At the r²SCAN+rVV10 level, the reaction O-H* + Ru(tmm)(CO)3 → O-Ru(CO)3(tmm·H)* (Ru(tmm)(CO)3 = tricarbonyl(trimethylenemethane)ruthenium) at a full inhibitor layer of 3-hexyne (bound by hexyne + H* → C6H11*; 2.7 per nm²), less one molecule per cell, on amorphous WO₃ with 4.1 × 10¹⁴ OH/cm² (model of W native oxide) (in-plane cell area 1.46 nm²) (remark: one patch of a glass that a learned potential made) shows a H–C distance of the forming or breaking bond in the activated complex of 1.32 Å, a Ru–O distance of the forming or breaking bond in the activated complex of 3.40 Å, an O–H distance of the forming or breaking bond in the activated complex of 1.40 Å and a Ru–C distance of the forming or breaking bond in the activated complex of 2.37 Å.
At the r²SCAN+rVV10 level, the reaction [C6H5N]H* + Y(MeCp)3 → [C6H5N]Y(MeCp)2* + MeCpH (Y(MeCp)3 = tris(methylcyclopentadienyl)yttrium) at a full inhibitor layer of aniline (bound by aniline → C6H6N* + ½ H2; 2.7 per nm²) on bare W(110) surface (in-plane cell area 1.48 nm²) shows a H–C distance of the forming or breaking bond in the activated complex of 1.25 Å, an Y–N distance of the forming or breaking bond in the activated complex of 3.45 Å, a N–H distance of the forming or breaking bond in the activated complex of 1.66 Å, a d(Y–C)_TS, shortest of 5 reacting pairs of 2.75 Å and a longest reacting Y–C distance at the TS (of 5) of 2.98 Å.
At the r²SCAN+rVV10 level, the reaction N-H* + Ru(EtCp)2 → N-Ru(EtCp)* + EtCpH (Ru(EtCp)2 = bis(ethylcyclopentadienyl)ruthenium) at a full inhibitor layer of phenol (bound by phenol → C6H5O* + H*; 1.7 per nm²) on amorphous Si₃N₄ with 4.3 NH₂ and 4.3 NH per 100 Å² of surface (in-plane cell area 1.16 nm²) (remark: one patch of a glass that a learned potential made; the slab has a lower form) shows a H–C distance of the forming or breaking bond in the activated complex of 1.34 Å, a Ru–N distance of the forming or breaking bond in the activated complex of 2.15 Å, a N–H distance of the forming or breaking bond in the activated complex of 1.39 Å, a d(Ru–C)_TS, shortest of 5 reacting pairs of 2.17 Å and a longest reacting Ru–C distance at the TS (of 5) of 3.24 Å.
According to r²SCAN+rVV10, the reaction O-H* + LaCp3 → O-La(C5H5)2* + CpH (LaCp3 = tris(cyclopentadienyl)lanthanum) at a full inhibitor layer of (dimethylamino)trimethylsilane (bound by SiMe3(NMe2) + H* → SiC3H9* + C2H7N; 2.5 per nm²) on a-HfO₂ with a surface OH coverage of 6.7 per nm² (in-plane cell area 1.19 nm²) (remark: one patch of a glass that a learned potential made) has a H–C distance of the forming or breaking bond in the activated complex of 1.31 Å, a La–O distance of the forming or breaking bond in the activated complex of 2.97 Å, an O–H distance of the forming or breaking bond in the activated complex of 1.39 Å, a d(La–C)_TS, shortest of 5 reacting pairs of 2.86 Å and a longest reacting La–C distance at the TS (of 5) of 3.06 Å.